| compound | symmetry | system | method | remark | 295 K Hall concentration (unsigned, from the mean Hall coefficient) [×10²² cm⁻³] | 295 K Hall mobility per nm of MFP [cm² V⁻¹ s⁻¹] |
|---|---|---|---|---|---|---|
| TiAl₂ | I4₁/amd, No. 141 | geometry optimized at the r²SCAN level | HSE06 + Boltzmann transport with a constant mean free path | the same calculation in r2SCAN missed its lab check; so anisotropic that a polycrystal's value can lie far from the mean | 5.72 | 0.510 |
| Y3Ag3Ga8 | Immm | r2SCAN structure, axes a < b < c | r2SCAN + Boltzmann transport with a constant mean free path | this method missed its lab check | 0.475 | 3.96 |
| Nb₃Ga₂ | P4/mbm, No. 127 | geometry optimized at the r²SCAN level | HSE06 + Boltzmann transport with a constant mean free path | the same calculation in r2SCAN missed its lab check; so anisotropic that a polycrystal's value can lie far from the mean | 2.13 | 1.57 |
| Mg₄Ir₇As₆ | Im3̄m, No. 229 | geometry optimized at the r²SCAN level | r2SCAN + Boltzmann transport with a constant mean free path | this method missed its lab check | 1.15 | 2.08 |
| Y2Ni2Ga | Immm | r2SCAN structure, axes a < b < c | r2SCAN + spin-orbit coupling + Boltzmann transport with a constant mean free path | the same calculation in r2SCAN missed its lab check; so anisotropic that a polycrystal's value can lie far from the mean | 2.21 | 1.94 |
| CaTl3 | Pm-3m | r2SCAN structure | PBEsol + Boltzmann transport with a constant mean free path | the same calculation in r2SCAN missed its lab check | 5.89 | 1.08 |
| Lu5Ir2 | C2/c | r2SCAN structure, axes b < c < a | r2SCAN + spin-orbit coupling + Boltzmann transport with a constant mean free path | the same calculation in r2SCAN missed its lab check | 1.85 | 0.778 |
| YZnSn₂ | P4/nmm, No. 129 | geometry optimized at the r²SCAN level | PBEsol + Boltzmann transport with a constant mean free path | the same calculation in r2SCAN missed its lab check | 2.03 | 2.04 |
| YIrSn | Pnma, No. 62 | relaxed using the r2SCAN functional, b the shortest axis and c the longest | r2SCAN + Boltzmann transport with a constant mean free path | this method missed its lab check; the bands' parts of the mean Hall coefficient nearly cancel, so unequal scattering could change even its sign; so anisotropic that a polycrystal's value can lie far from the mean | 7.42 | 0.483 |
| SrNiGe | Pnma, No. 62 | relaxed using the r2SCAN functional, b the shortest axis and c the longest | r2SCAN + Boltzmann transport with a constant mean free path | this method missed its lab check; so anisotropic that a polycrystal's value can lie far from the mean | 1.75 | 1.36 |
| ZrRuAs | P6̄2m, No. 189 | geometry optimized at the r²SCAN level | HSE06 + Boltzmann transport with a constant mean free path | the same calculation in r2SCAN missed its lab check; so anisotropic that a polycrystal's value can lie far from the mean | 1.04 | 3.17 |
| Zr₅CuSb₃ | P6₃/mcm, No. 193 | geometry optimized at the r²SCAN level | r2SCAN + Boltzmann transport with a constant mean free path | this method missed its lab check; so anisotropic that a polycrystal's value can lie far from the mean | 1.36 | 1.95 |